Simulation summary

compound & space group & functional & result \\
\hline
Nb$_4$Ru$_4$CN$_3$ & I4mm & r2SCAN & ρ$_{calc}$ 9.538 g cm⁻³; mean nearest-neighbour (NN) spacing 2.089 angstrom; a-axis length 4.297 angstrom; lattice parameter c 15.65 angstrom; average distance between N and its 6 nearest neighbours 2.164 angstrom; average distance between C and its 6 nearest neighbours 2.154 angstrom \\
HfScMn$_4$Al$_8$ & P4/mmm & PBEsol & ρ$_{calc}$ 5.313 g cm⁻³; mean nearest-neighbour (NN) spacing 2.561 angstrom; a-axis length 6.377 angstrom; lattice parameter c 5.065 angstrom; average distance between Sc and its 4 nearest neighbours 2.713 angstrom; average distance between Hf and its 4 nearest neighbours 2.701 angstrom \\
Hf$_2$ZrN$_2$O$_3$ & Amm2 & r2SCAN & ρ$_{calc}$ 7.787 g cm⁻³; mean nearest-neighbour (NN) spacing 2.088 angstrom; a-axis length 10.53 angstrom; unit cell dimension b 4.026 angstrom; lattice parameter c 10.54 angstrom; average distance between Zr and its 6 nearest neighbours 2.162 angstrom \\
Nb$_4$SeS & Imma & r2SCAN+D3(BJ) & ρ$_{calc}$ 7.433 g cm⁻³; mean nearest-neighbour (NN) spacing 2.619 angstrom; a-axis length 4.736 angstrom; unit cell dimension b 4.746 angstrom; lattice parameter c 19.19 angstrom; average distance between Se and its 5 nearest neighbours 2.683 angstrom \\
Tl$_7$InTe$_4$ & P3m1 & r2SCAN & ρ$_{calc}$ 7.973 g cm⁻³; mean nearest-neighbour (NN) spacing 3.172 angstrom; a-axis length 9.643 angstrom; lattice parameter c 5.317 angstrom; average distance between In and its 6 nearest neighbours 3.192 angstrom; average distance between Tl and its 6 nearest neighbours 3.365 angstrom \\
Pt$_4$CoNi$_3$Ga$_4$ & P-1 & r2SCAN & ρ$_{calc}$ 13.41 g cm⁻³; mean nearest-neighbour (NN) spacing 2.553 angstrom; a-axis length 4.549 angstrom; unit cell dimension b 6.167 angstrom; lattice parameter c 6.486 angstrom; average distance between Ni and its 12 nearest neighbours 2.664 angstrom \\
Ba$_4$In$_2$TeSe$_7$ & P1 & r2SCAN & ρ$_{calc}$ 5.278 g cm⁻³; mean nearest-neighbour (NN) spacing 2.798 angstrom; a-axis length 6.411 angstrom; unit cell dimension b 7.885 angstrom; lattice parameter c 9.539 angstrom; average Te nearest-neighbor distance 2.821 angstrom \\
NbCr$_2$Mn$_3$Ru$_6$ & C2/m & PBEsol & ρ$_{calc}$ 10.06 g cm⁻³; mean nearest-neighbour (NN) spacing 2.551 angstrom; a-axis length 8.468 angstrom; unit cell dimension b 5.963 angstrom; lattice parameter c 6.671 angstrom; cell angle beta (conventional cell) 108.4 degrees \\
Mg$_3$ZnS$_3$Te & Pm & PBEsol & ρ$_{calc}$ 3.143 g cm⁻³; mean nearest-neighbour (NN) spacing 2.423 angstrom; a-axis length 6.566 angstrom; unit cell dimension b 4.121 angstrom; lattice parameter c 7.069 angstrom; cell angle beta (conventional cell) 90.61 degrees \\
Ag$_{12}$InAu$_3$ & Im-3m & r2SCAN & ρ$_{calc}$ 11.80 g cm⁻³; mean nearest-neighbour (NN) spacing 2.906 angstrom; a-axis length 8.257 angstrom; average distance between In and its 12 nearest neighbours 2.934 angstrom; average distance between Au and its 12 nearest neighbours 2.914 angstrom \\
Cu$_4$Mg$_2$TiSnS$_2$Te$_6$ & Cm & HSE06 & ρ$_{calc}$ 5.014 g cm⁻³; mean nearest-neighbour (NN) spacing 2.455 angstrom; a-axis length 11.80 angstrom; unit cell dimension b 8.544 angstrom; lattice parameter c 8.532 angstrom; cell angle beta (conventional cell) 90.65 degrees \\
Zr3Ta3Si2Ge & P-62m & r2SCAN & ρ$_{calc}$ 9.625 g cm⁻³; mean nearest-neighbour (NN) spacing 2.704 angstrom; a-axis length 7.070 angstrom; lattice parameter c 3.768 angstrom; average distance between Si and its 9 nearest neighbours 2.794 angstrom; average distance between Ge and its 9 nearest neighbours 2.700 angstrom \\
LiAg$_2$VS$_3$Se & Cm & r2SCAN & ρ$_{calc}$ 3.484 g cm⁻³; mean nearest-neighbour (NN) spacing 2.314 angstrom; average distance between Ag and its 4 nearest neighbours 2.526 angstrom; average distance between Li and its 4 nearest neighbours 2.442 angstrom \\
Cs$_2$MgBr$_2$Cl$_2$ & I4/mmm & HSE06 & ρ$_{calc}$ 3.607 g cm⁻³; mean nearest-neighbour (NN) spacing 2.898 angstrom; a-axis length 5.191 angstrom; lattice parameter c 17.80 angstrom; average Cl nearest-neighbor distance 2.595 angstrom; average Br nearest-neighbor distance 2.664 angstrom \\
Sc$_4$Si$_2$C & Fmmm & r2SCAN & ρ$_{calc}$ 3.120 g cm⁻³; mean nearest-neighbour (NN) spacing 2.386 angstrom; average distance between C and its 6 nearest neighbours 2.216 angstrom \\
HfSnZnN & Cmcm & r2SCAN & ρ$_{calc}$ 8.349 g cm⁻³; mean nearest-neighbour (NN) spacing 2.214 angstrom; a-axis length 3.246 angstrom; unit cell dimension b 21.61 angstrom; lattice parameter c 4.270 angstrom; average distance between Sn and its 4 nearest neighbours 2.790 angstrom \\